| Crystal | Space group | Case | Method | γ_surf [J m⁻²] |
|---|---|---|---|---|
| ZrO | C2/m | (001) surface | r²SCAN | 1.38 |